Pb2ZrTiO6 in R3m, calcium at the lead position (Ca_{Pb}), at the 3a Wyckoff position with 9 O nearest neighbours, average distance 2.77 Å by r2SCAN meta-GGA (remark: this charge state isn't settled) -> nearest-neighbor Ca-O distance (charge state +4) 2.40 Å, off-centre displacement of the Ca atom at charge +4 0.25 Å, nearest-neighbor Ca-O distance (charge state 0) 2.40 Å, off-centre displacement of the Ca atom at charge 0 0.27 Å